Crystal; Space group; System; Method; Work function [eV]
tetragonal GaNi2V(110); P4/mmm, no. 123; 7.4 Å thick; r2SCAN; 4.60